According to r2SCAN, RhPt3 (Pmmm) has a DOS near E<sub>F</sub> (about ±0.2 eV) of 1.786 states/eV per atom, an average electron speed at the Fermi level of 3.265 10⁵ m/s, an intraband plasma frequency ω<sub>p</sub> (isotropic average) of 7.764 eV, a directionally averaged resistivity–mean free path product of 3.651 10⁻¹⁶ Ω m² and a relative energy vs. the Pm-3m polymorph of 3.93 meV/atom.

According to OFR2, PtTe (R-3m) (-1.6% biaxial strain in the (0001) plane) has a DOS near E<sub>F</sub> (about ±0.2 eV) of 0.464 states/eV per atom and an average electron speed at the Fermi level of 7.859 10⁵ m/s.

At the rSCAN level, MoAs (P4/nmm) (on the lattice of MoSi) shows a DOS near E<sub>F</sub> (about ±0.2 eV) of 0.424 states/eV per atom and an average electron speed at the Fermi level of 6.346 10⁵ m/s.

At the vdW-DF-cx level, AgCu<sub>2</sub>SbTe<sub>4</sub> (I-42m) (-1.5% biaxial strain in the (110) plane) shows a DOS near E<sub>F</sub> (about ±0.2 eV) of 0.222 states/eV per atom.

At the BEEF-vdW level, W2Nb2CN (P3m1) shows a DOS near E<sub>F</sub> (about ±0.2 eV) of 0.513 states/eV per atom.

According to PBEsol, Ca2FeAgO6 (R-3) has a DOS near E<sub>F</sub> (about ±0.2 eV) of 0.420 states/eV per atom, a near-E<sub>F</sub> spin polarization of 6.55 % and a maximum local spin moment of 2.316 μB.

At the optB88-vdW level, YAu<sub>2</sub>Al<sub>2</sub> (I4/mmm) shows a DOS near E<sub>F</sub> (about ±0.2 eV) of 0.518 states/eV per atom.

At the r2SCAN level, Pt<sub>3</sub>ZnGa<sub>2</sub> (P4/mmm) shows a DOS near E<sub>F</sub> (about ±0.2 eV) of 0.275 states/eV per atom, an intraband plasma frequency ω<sub>p</sub> (isotropic average) of 7.676 eV, an intraband plasma frequency ω<sub>p</sub> (E ∥ ab) of 8.674 eV, an unscreened plasma frequency along c of 5.124 eV, a directionally averaged resistivity–mean free path product of 9.312 10⁻¹⁶ Ω m² and an in-plane ρ<sub>0</sub> × λ (⊥ c) of 7.308 10⁻¹⁶ Ω m².

At the WC level, Cu<sub>2</sub>ZrBi<sub>2</sub> (P-3m1) shows a DOS near E<sub>F</sub> (about ±0.2 eV) of 0.409 states/eV per atom.

At the HSE06 level, Nb<sub>2</sub>Pt (I4/mcm) (-1.6% biaxial strain in the (001) plane) shows a DOS near E<sub>F</sub> (about ±0.2 eV) of 0.676 states/eV per atom, a strain energy of 14.04 meV/atom and an average in-plane stress (tensile positive) of -8.119 GPa.

According to HSE06, TiHfCN (Pmm2) (on the lattice of TiNbCN) has a DOS near E<sub>F</sub> (about ±0.2 eV) of 0.346 states/eV per atom and an average electron speed at the Fermi level of 4.062 10⁵ m/s.

According to PBEsol+SOC, TaAlCu<sub>4</sub> (F-43m) has a DOS near E<sub>F</sub> (about ±0.2 eV) of 0.861 states/eV per atom.